* rhombohedral lithium iridium fluoride LiIrF6 in R-3, neutral antisite lithium on the iridium sublattice (Li_Ir), 32-atom cell, chemical potentials of the pure elements: r2SCAN+rVV10 E_form 5.4 eV
* monoclinic SSc6Se5 in C2/m, neutral vacant scandium site (Va_Sc) (site 2 of 2), 36-atom cell, chemical potentials of the pure elements: PBEsol E_form 1.3 eV
* tetragonal intermetallic Mg2Pt9Sn in P4/mmm, neutral vacant platinum site (Va_Pt) (site 1 of 4), 24-atom cell, chemical potentials of the pure elements: vdW-DF-cx (remark: doubtful: it includes the strain energy of another functional's geometry) E_form 1.3 eV
* orthorhombic intermetallic Ti2NbCo3 in Imma, neutral antisite cobalt on the titanium sublattice (Co_Ti) (12-fold site), 24-atom cell, chemical potentials of the pure elements: HSE06 (remark: doubtful: it includes the strain energy of another functional's geometry) E_form -5.7 eV
* monoclinic intermetallic MgCu9Sn2 in C2/m, neutral antisite copper on the tin sublattice (Cu_Sn), 36-atom cell, chemical potentials of the pure elements: HSE06 (remark: doubtful: it includes the strain energy of another functional's geometry) E_form 0.3 eV
* monoclinic Cd2Hg4Se3Te3 in Cm, neutral antisite selenium on the tellurium sublattice (Se_Te) (next to 1 Cd and 3 Hg), 36-atom cell, chemical potentials of the pure elements: PBEsol E_form -0.2 eV
* monoclinic lanthanum yttrium arsenide La5YAs6 in C2/m, neutral native yttrium interstitial (Y_i), 36-atom cell, chemical potentials of the pure elements: PET-MAD-S 1.6 (machine-learned potential) E_form 1.9 eV
* orthorhombic GdGe2MnO7 in Cmme, neutral antisite gadolinium on the manganese sublattice (Gd_Mn), 44-atom cell, chemical potentials of the pure elements: r2SCAN (remark: doubtful: it includes the strain energy of another functional's geometry) E_form -3.0 eV
* Pd2NiTe6 in P-31m, neutral Pd vacancy, 27-atom cell, from the pure elements: r2SCAN E_form 1.7 eV
* orthorhombic lanthanum ruthenium silicide La2Ru5Si4 in Fmmm, neutral hydrogen interstitial (H_i), 33-atom cell, chemical potentials of the pure elements: PBEsol E_form -0.6 eV
* tetragonal silver bismuth tungstate (AgBiW2O8) in I-4, neutral lithium interstitial (Li_i), 24-atom cell, chemical potentials of the pure elements: LDA (remark: doubtful: it includes the strain energy of another functional's geometry) E_form -1.2 eV
* rhombohedral intermetallic Ta2W3 in R-3m, neutral vacant tungsten site (Va_W) (next to 6 Ta and 2 W), 35-atom simulation cell, Ta-rich chemical potentials: PBEsol E_form 3.4 eV
* monoclinic C3Hf4N2Ta in Cm, neutral antisite nitrogen on the carbon sublattice (N_C) (next to 5 Hf and 1 Ta), 30-atom cell, chemical potentials of the pure elements: HSE06 (remark: doubtful: it includes the strain energy of another functional's geometry) E_form -1.1 eV
* cubic potassium tantalum tin oxide K2TaSnO6 in Fm-3m, neutral vacant potassium site (Va_K), 30-atom cell, chemical potentials of the pure elements: HSE06 (remark: doubtful: it includes the strain energy of another functional's geometry) E_form 5.6 eV
* tetragonal Al5PSb4 in I-4, neutral vacant antimony site (Va_Sb), 40-atom cell, chemical potentials of the pure elements: SCAN (remark: doubtful: it includes the strain energy of another functional's geometry) E_form 3.7 eV
* orthorhombic intermetallic Cs4TlBi3 in Pmm2, neutral vacant bismuth site (Va_Bi) (site 2 of 3), 32-atom cell, chemical potentials of the pure elements: N12 (remark: doubtful: it includes the strain energy of another functional's geometry) E_form 1.2 eV